When K4 P2 Pd1 S8 [P-1, #2] is calculated with r2SCAN+rVV10, the formation energy is -1.0 eV/atom.
When La1 Mg1 O6 Sr1 Ta1 [Pc, #7] is calculated with r2SCAN, the formation energy is -3.4 eV/atom.
When Sr2SnF8 [C2/m] is calculated with r2SCAN, the formation energy is -3.6 eV/atom.
When Cu1 F6 Hf1 [C2/m, #12] is calculated with r2SCAN, the formation energy is -3.2 eV/atom.
When Cu2HgSiTe2Se2 [C2] is calculated with r2SCAN+rVV10, the formation energy is -0.2 eV/atom.
When Al1 Ga1 S4 Zn1 [I-4, #82] is calculated with r2SCAN, the formation energy is -1.0 eV/atom.
We ran r2SCAN on Ba2PrSbO6 [Fm-3m] and found that its formation energy is -2.8 eV/atom.
When aluminium orthophosphate (AlPO4) [I-4, #82] is calculated with r2SCAN, the formation energy is -2.9 eV/atom. Measurements on AlPO4 (phase not stated) find a formation enthalpy of -1733.8 kJ/mol (single crystal, 298 K).
We ran r2SCAN+U on Mn2 O8 Sn1 Sr2 [C2/m, #12] and found that its formation energy is -2.4 eV/atom.
When NdBi2O4Br [P4/mmm] is calculated with r2SCAN, the formation energy is -2.1 eV/atom.
We ran r2SCAN on Ba3 O9 Sc4 [R-3, #148] and found that its formation energy is -3.5 eV/atom.
When Ba3In2O5Se [P4/mmm] is calculated with r2SCAN, the formation energy is -2.3 eV/atom.